Simulation summary

compound  system  method  remark  result
a-InGaZnO₄ (cooling rate 270 K/ps)  Zn atom (bonded to 4 O; 3.51 Å from the defect) at interstitial H (charge -1; as H on metal; nearest metals Ga at 1.6 Å, Zn at 2.3 Å, Zn at 2.5 Å, In at 3.1 Å and Ga at 3.1 Å)  HSE06 on r2SCAN geometries  such values missed their lab check; a learned potential made the glass; usually not the lowest form at this charge  quadrupole coupling C_Q of ⁶⁷Zn 19.4 MHz
clean Si(111)-2×2 with adatoms  band of the rock of PH2 bonded to Si (one mode per cell) at the reacting site after the step PH3(g) → PH2* + H* (at an adatom and the nearest rest atom (bare Si and bare Si)), 1.5 nm² cell  r2SCAN+rVV10  the product may have lower forms  harmonic wavenumber 691 cm-1; harmonic wavenumber with D in place of H 511 cm-1
NH₂* on Ru(101̄5)  1.35 nm² of surface per periodic cell  optB88-vdW//rev-vdW-DF2  -  mean formation energy per adsorbate (0.7 per nm², against NH3(g) and H2(g)) -1.28 eV; mean formation energy per adsorbate (3.0 per nm², against NH3(g) and H2(g)) -1.24 eV; mean formation energy per adsorbate (5.9 per nm², against NH3(g) and H2(g)) -0.96 eV; mean formation energy per adsorbate (8.9 per nm², against NH3(g) and H2(g)) -0.75 eV; mean formation energy per adsorbate (10.3 per nm², against NH3(g) and H2(g)) -0.63 eV; mean formation energy per adsorbate (11.8 per nm², against NH3(g) and H2(g)) -0.48 eV
CH₃-functionalized a-SiO₂ with 4.1 Si-CH₃ sites per nm²  Si atom (in Cl3Si; bonded to 3 Cl, and to O of the surface) of reacted SiCl4 (split into Cl3Si (on O) and Cl (on Si)), adsorbate coverage of 0.69 per nm²  PBEsol ΔSCF on r2SCAN+rVV10 geometries  not checked against measurements; one small patch, and a learned potential made the glass; other products may be lower  core-level Si 2p3/2 binding-energy shift (relative to Si bonded to 4 Cl in gaseous SiCl4) -1.60 eV
monoclinic HfO₂  H–Ba complex (Hᵢ–Ba_Hf), charge -1, C1 symmetry, local vibrational mode: the 2nd highest of 2, a bend or wag of H across its bond to O  r²SCAN  -  share of the mode's kinetic energy (on the defect's H) 0.89; share of the mode's kinetic energy (on an O 0.97 Å from the defect's H) 0.06
CH₃OH on Mo(111)  -  detailed balance with unit sticking on RPBE//rev-vdW-DF2  the same calculation in rev-vdW-DF2 missed its lab check on binding energies  log10 of the desorption rate constant in s⁻¹ (200 °C) 12.4; log10 of the desorption rate constant in s⁻¹ (300 °C) 12.9; log10 of the desorption rate constant in s⁻¹ (400 °C) 13.3